Computed values

## gas-phase dissociation Ga(OMe)⁺ → Ga⁺ + OCH3
ωB97M-V//ωB97X-D3(BJ) results
remark: not checked against measurements
dissociation energy D_0: 1.02 eV

## gas-phase dissociation Se(SiMe3)F → Se(SiMe3) + F
ωB97M-V//ωB97X-D3(BJ) results
remark: not checked against measurements
bond dissociation energy at 0 K: 3.32 eV

## Nb(N(CH$_3$)$_2$)5/SiH$_4$/H$_2$ thermal ALD of NbSi$_2$ on Si-terminated NbSi$_2$(10$\bar{1}$2), doses: 10 Pa for 2 s then 100 Pa for 10 s then 100 Pa for 10 s, with 5 s purges
a mean-field microkinetic model on rev-vdW-DF2 (worse than guessing on published processes) results
remark: this model missed its lab check; growth from the precursor alone may be false; the model has no sink for the precursor's carbon, so any that stays limits growth; saturation is unsure, as dense layers rebuild the surface; self-limited growth, with solid SiC favoured
net growth per cycle (GPC) of Nb at 400 °C: 0.17 atoms/nm²
net growth per cycle (GPC) of Si at 400 °C: 0.34 atoms/nm²

## interstitial H in amorphous In-Ga-Zn oxide (In:Ga:Zn = 1:1:2), mean over sites, Fermi level at the conduction band minimum, against ½H2
r²SCAN results
remark: a learned potential made the glass; not checked against measurements
E$_f$ (q = +1): -0.91 eV
formation energy in charge state -1 (hydride configurations only for charge -1): 1.15 eV

## amorphous In-Ga-Zn oxide (In:Ga:Zn = 2:2:1), mean spectrum of 8 random O atoms, defect-free, quenched sample 3, 1 eV broadening, energy scale calibrated to ZnO's measured peak
LAK with a full core hole on r²SCAN geometries results
remark: such values missed their lab check; a learned potential made the glass
E$_{onset}$ (O K-edge, σ = 0.25 Mb): 531.60 eV
center of gravity of the O K-edge absorption from 528 to 548 eV: 538.43 eV
O K-edge XAS peak position (1st of 2 peaks): 533.5 eV
O K-edge NEXAFS peak energy (2nd peak out of 2): 538.3 eV

## oxygen vacancy near the a-HfO$_2$/a-In$_3$GaZn$_2$O$_8$ interface, site with 1 Ga, 1 In and 1 Zn neighbors in amorphous In$_3$GaZn$_2$O$_8$, 6.6 Å away from interface 2, electron chemical potential at the a-In$_3$GaZn$_2$O$_8$ VBM, with respect to O$_2$ molecules
HISS results
remark: one site in one model; the defect moves or rebonds away from this site; a nearby site is lower; a lower state of another sort isn't counted; not checked against measurements
E$_f$ (q = +1): 2.12 eV

## rutile SnO$_2$ in P4$_2$/mnm, Al incorporated on the Sn sublattice (AlSn), charge +1, spin 1, about C1 symmetry, nucleus: Sn with 6 O at 2.03 to 2.25 Å, 2.25 Å from the atom with the most spin, mean of 2 alike
HSE06 results
remark: the isotropic part lacks core polarization
smallest-magnitude principal value of the ¹¹⁹Sn hyperfine tensor: 48.3 MHz
intermediate-magnitude principal value of the ¹¹⁹Sn hyperfine tensor: 50.2 MHz
largest-magnitude principal value of the ¹¹⁹Sn hyperfine tensor: 56.6 MHz

## intermetallic PtAl in P2$_1$3, freestanding [111]-oriented nanowire, 1.46 nm in diameter,, 98-atom Al$_{49}$Pt$_{49}$ repeat unit
PBEsol on rescaled r²SCAN geometries results
remark: not checked against measurements
energy ΔE above the bulk crystalline phase (T = 0 K): 0.537 eV/atom
excess energy normalized by the nominal surface area at 0 K: 2.18 J/m²